Simulation summary

[LAK] Hf-Zr-Ga-Al compound Hf2ZrGa3Al6 in Fmmm, at a pressure of 6 GPa: computed band gap = 0.0 eV
[AM05] AlHfIr2 in Fm-3m, on the lattice of MgHfIr2: computed band gap = 0.0 eV
[HSE06] potassium strontium tin telluride K2SrSnTe4 in I-42m, -0.75% [100] uniaxial strain: computed band gap = 1.7 eV
[LDA] V-Ga-Ru compound VGaRu2 in P4/mmm: computed band gap = 0.0 eV